{"formula": "Ag2Zn2TeO6", "sg": "C2/m", "xc": "DFT (PBEsol)", "effective mass of electrons [m0]": 0.48}